DFT results

DFT-r2SCAN predicts that Ti2RhPdGa2 [P-6m2] has an ε1 at 633 nm of -5.2 and an ε″(633 nm) of 22.
DFT-r2SCAN predicts that Ti5Rh4Zn [P4/mmm, No. 123] has a Bader partial charge averaged over Ti sites of 1.39 e, a Bader partial charge averaged over Rh sites of -1.50 e and a Bader partial charge averaged over Zn sites of -0.97 e.
DFT-r2SCAN gives Hf4ZnAl [C2/m, No. 12] a N(EF) of 0.56 per eV per atom.
DFT-r2SCAN predicts that Ni5Cu [Amm2, No. 38] has an atomic volume of 10.7 Å³/atom.